DFT results

Calculations on a freestanding (112)-oriented tetragonal ZrO$_2$ (P42/nmc) thin film with a thickness of 8 cation layers (top and bottom surfaces each with 1 O swapped for as many NH per 37 Å², Miller indices of the 3.6 × 3.6 × 5.2 Å cell) with HSE06 on r²SCAN+rVV10 geometries (remark: this method missed its lab check; it may have no barrier to the lower form; sensitive to the arrangement of H; only metastable; the k-mesh can miss a band edge) yield an ionisation energy (from the bulk band edge, mean of both faces) of 7.82 eV. With r²SCAN+rVV10, we obtain for a free-standing (010) film of 2 cation layers cut from polar orthorhombic (Pca21) HfO2 (polar axis c, with 2 H2O taken up on each face per 26 Å² cell) (remark: not checked against measurements; sensitive to the arrangement of H; the k-mesh can miss a band edge) an ionisation energy (mean of both faces) of 7.20 eV, an electron affinity (mean of both faces) of 1.61 eV and a computed band gap (counting any surface states) of 5.58 eV. Calculations on a free-standing (-111) film of 6 cation layers cut from monoclinic (P21/c) Hf0.5Zr0.5O2 (Hf and Zr in alternate planes, bare) with r²SCAN+rVV10 (remark: the same calculation in HSE06 missed its lab check; the k-mesh can miss a band edge) yield an ionisation energy (from the bulk band edge, mean of both faces) of 7.21 eV.